Computed values

Experimentally, undoped ZnSnP2 (chalcopyrite, I-42d) has a band gap of 1.6 eV (direct, approximate value).
Q: What does HSE give for a Ta$_{Zn}$ center in chalcopyrite zinc tin phosphide (1 out of 8)?
A: The calculated widest gap near the Fermi level is 0.441 eV and the calculated gap between filled and empty levels is 0.000 eV.